DFT results

Within r2SCAN, harmonic, trigonal BaInPbH (P3m1, #156) (element: Ba) is found to have a root-mean-square displacement of Ba along one axis at 298 K by r2SCAN of 0.127 Å. Within r2SCAN, harmonic, rhombohedral BaPtHI (R3m, #160) (element: Ba) is found to have a root-mean-square displacement of Ba along one axis at 298 K by r2SCAN of 0.177 Å.